Formula & System & Method & Remark & Result \\
\hline
clean Cu(111) & reaction [C6H5FN]* + HfCl4 → Cl* + [C6H5FN]HfCl3 at a full inhibitor layer of FC6H4NH2 (bound by FC6H4NH2 → C6H5NF* + ½ H2; 5.4 per nm²), less one molecule per cell,, 1.48 nm² surface unit cell & r2SCAN+rVV10 & not checked against measurements; a lower path may exist; from a constrained structure, not a true saddle; the top may be a constrained point on the way into the layer & transition-state energy (relative to the separated reactants) 0.71 eV \\
bare W(110) & reaction [C3H4F3S]* + Hf(NMe2)4 → NMe2* + [C3H4F3S]Hf(NMe2)3 (Hf(NMe2)4 = tetrakis(dimethylamido)hafnium) at a full inhibitor layer of CF3C2H4SH (bound by CF3C2H4SH → C3H4SF3* + ½ H2; 6.1 per nm²), 1.48 nm² cell & optB88-vdW//r2SCAN+rVV10 & not checked against measurements; an inhibitor lifts off the surface, over an unknown barrier; from a constrained structure, not a true saddle & transition-state energy (relative to the separated reactants) 9.11 eV; activation barrier (from the adsorbed state) 9.95 eV \\
bare TiN(100) slab & reaction [C4H9S]* + ZnEt2 → Et* + [C4H9S]ZnEt (ZnEt2 = diethylzinc) at a full inhibitor layer of butanethiol (bound by BuSH → C4H9S* + ½ H2; 5.6 per nm²), less one molecule per cell,, 1.78 nm² surface unit cell & rev-vdW-DF2//r2SCAN+rVV10 & not checked against measurements; the reference layer relaxed to a lower form & transition-state energy (relative to the separated reactants) 0.61 eV; activation barrier (from the adsorbed state) 1.04 eV; reaction energy (from the separated reactants to the adsorbed products) 0.47 eV; reaction energy (from the separated reactants to the separated products) 1.10 eV \\
OH-terminated amorphous HfO2 (6.7 OH nm⁻²) & reaction [C2H2N3]* + HfCp(NMe2)3 → NMe2* + [C2H2N3]Hf(C5H5)(NMe2)2* (HfCp(NMe2)3 = (cyclopentadienyl)tris(dimethylamido)hafnium) at a full inhibitor layer of 1,2,4-triazole (bound by triazole + OH* → C2H2N3* + H2O; 4.2 per nm²), 1.19 nm² surface unit cell & rev-vdW-DF2//r2SCAN+rVV10 & not checked against measurements; an unconfirmed saddle; one patch of a glass that a learned potential made & transition-state energy (relative to the separated reactants) 1.20 eV; activation barrier (from the adsorbed state) 2.00 eV \\
clean Ru(0001) & reaction RuO4 → RuO3* + O* at a full inhibitor layer of butanoic acid (bound by nPrCOOH → C4H7O2* + ½ H2; 6.3 per nm²), 1.57 nm² surface unit cell & rev-vdW-DF2//r2SCAN+rVV10 & not checked against measurements; from a constrained structure, not a true saddle; the inhibitors move aside, over an unknown barrier; the top may be a constrained point on the way into the layer & transition-state energy (relative to the separated reactants) 1.91 eV; shift of the transition-state energy by the inhibitor (inhibited less uninhibited surface, each at its best site) 6.45 eV \\
OH-terminated amorphous SiO2 (4.1 OH nm⁻²) & reaction O-[C3H9Si]* + Cu(hfac)2 → O-Cu(hfac)* + [C3H9Si]hfac (Cu(hfac)2 = bis(hexafluoroacetylacetonato)copper) at a full inhibitor layer of (dimethylamino)trimethylsilane (bound by SiMe3(NMe2) + H* → SiC3H9* + C2H7N; 2.8 per nm²), less one molecule per cell,, 1.45 nm² surface unit cell & r2SCAN+rVV10 & not checked against measurements; from a constrained structure, not a true saddle; one patch of a glass that a learned potential made; the slab has a lower form & transition-state energy (relative to the separated reactants) 1.09 eV; activation barrier (from the adsorbed state) 2.10 eV \\